First-principles data

| formula | symmetry | theory | remark | magnetic moment [μ_B/atom] |
|---|---|---|---|---|
| B2 RhY | - | r2SCAN meta-GGA | - | 0.00 |
| InV2O5 | Cmcm | r2SCAN+U | the magnetic order is undecided | 0.38 |
| D03 Fe3Ga | Fm-3m | DFT (PBEsol) | - | 1.47 |
| CrB-type GaLu | - | r2SCAN meta-GGA | the magnetic order is undecided | 0.10 |
| Ge2MoO6 | C2/c | r2SCAN+U | - | 0.22 |
| CsLu4F13 | Cm | r2SCAN0 | - | 0.00 |
| La2Pd2Sn | C2/c | r2SCAN meta-GGA | - | 0.00 |
| In2Bi | P63/mmc | r2SCAN meta-GGA | - | 0.00 |
| Sc2InAl | Fm-3m | r2SCAN meta-GGA | - | 0.00 |
| titanium oxide sulfate | C2/c, monoclinic | r2SCAN meta-GGA | - | 0.00 |
| double perovskite NbScBa$_2$O$_6$ | - | r2SCAN meta-GGA | - | 0.00 |
| Sc12Co6Te | Im-3 | r2SCAN meta-GGA | - | 0.06 |
| Pd$_{13}$Fe$_3$ | Amm2, orthorhombic | r2SCAN meta-GGA | - | 0.90 |
| shandite-type Sn$_2$Ni$_3$S$_2$ | - | r2SCAN meta-GGA | - | 0.00 |
| MoW$_4$O$_{12}$ | I4/mmm, tetragonal | r2SCAN meta-GGA | - | 0.15 |
| calcium zirconium trioxide | R3c, rhombohedral | r2SCAN0 | - | 0.00 |